Calculations on the reaction SiHCl3* → SiHCl2* + Cl* on Si-terminated tetragonal MoSi2(112) precovered with 8.1 Cl per nm² (1.24 nm² cell) with r2SCAN+rVV10//rev-vdW-DF2 (remark: the same calculation in rev-vdW-DF2 missed its lab check on clean surfaces' barriers; the layer has a lower arrangement that the search missed; the surface itself rearranges; the layer rearranges into a higher form than its reference, and a lower one may exist; may include a further rebuilding of the surface) yield an energy of the activated complex relative to the reactant in the gas phase of 2.59 eV.
Calculations on CHCHCHC* → CCHCHC* + H* on Pt(111) with rev-vdW-DF2 (remark: this method missed its lab check) yield an activation energy from the adsorbed reactant of 0.46 eV.
With r2SCAN ΔSCF on r2SCAN+rVV10 geometries, we obtain for an O atom (in C2H6AlO; bonded to H and Al) of the adsorbed product of the step O-AlEt2* + H2O → O-AlEt(OH)* + C2H6 (earlier: AlEt3 monomer binds at O-H and loses Et as C2H6) on amorphous Ta2O5 with 4.7 OH per nm² (coverage 0.79 per nm²) (remark: its lab check passed, but had no case like this; one small patch, and a learned potential made the glass; the surface is metastable, as it has a lower form; the product may have lower forms) a BE(O 1s) relative to E_vac of the surface prior to adsorption (single-line experimental calibration) of 535.12 eV, an O 1s chemical shift referenced to the substrate's own O 1s line of -0.11 eV, an initial-state component of the O 1s binding energy shift with respect to the substrate line of -2.05 eV and an O 1s XPS shift due to final-state effects, measured from the substrate's own peak of 1.94 eV.
With a mean-field microkinetic model on rev-vdW-DF2 (worse than guessing on published processes), we obtain for two-step (AB) thermal ALD of Mo on single-crystal Mo(110), A = Mo(C6H6)2, B = H2O (doses: 10 Pa for 2 s then 100 Pa for 10 s, with 5 s purges) (remark: this model missed its lab check; the model has no sink for the precursor's carbon, so any that stays limits growth; saturation is unsure, as dense layers rebuild the surface; unlimited, CVD-like growth from an endless supply of gas, with solid C favoured; the precursor alone deposits more if its residues can form a compound) a net Mo growth per cycle at 400 °C of 33 atoms/nm².